Calculated properties

crystal; symmetry; system; theory; remark; result
BaSr; Pm-3m, No. 221; -; PET-OMAD-S (machine-learned potential); -; cell volume per atom 55.3 Å³/atom
InSbSe3; R3m, No. 160; -; PBE+D3(BJ); -; CBM effective mass 0.21 m₀
alpha-Zr; P63/mmc; (10-10) surface, 13.8 Å film; PBEsol; -; mean density of states in a window of roughly ±0.4 eV centred on EF 1.313 states/eV per atom
Sn4Ge4Te9S3; P1, No. 1; -; rVV10; doubtful: the gap is so narrow that the bands may be inverted; CBM effective mass 0.31 m₀
LaScTe3; P3m1, No. 156; atomically thin sheet, 2 layers; PBE+D3(BJ); doubtful; EA 4.15 eV
stannite Cu2ZnGeS4; I-42m; neutral Zn vacancy, 32-atom cell, from the pure elements; PET-OMat-S (machine-learned potential); -; formation enthalpy 1.95 eV
AgSbSeTe; P3m1; (11-20) surface, 4.2 Å film; PBE; -; valence band maximum below the vacuum level 5.08 eV
Al2CTe; R3m, No. 160; -; r²SCAN+D3(BJ); doubtful: it includes the strain energy of another functional's geometry; formation energy from the elements -0.04 eV atom⁻¹
TaTiAl8; P2/m, No. 10; (110) surface plane, 5.1 Å film; PBE; -; "mean nearest-neighbor separation 2.611 Å; slab thickness d between the centres of the outermost atoms 3.934 Å; minimum atomic pair distance r_min 2.574 Å"
Li2FeCoP2; P-4m2, No. 115; point defect Na_Li, 1 in 8; PBE; -; mean density of states in a window of roughly ±0.4 eV centred on EF 0.325 states/eV per atom
In5AlP4As2; P3m1, No. 156; -; WC; -; "calculated maximum bandgap in the neighbourhood of the Fermi energy 0.340 eV; calculated occupied-unoccupied gap 0.340 eV"
Mg2H2O3; P-3m1, No. 164; atomically thin sheet, 1 layer; PBE+D3(BJ); -; valence band maximum below the vacuum level 3.79 eV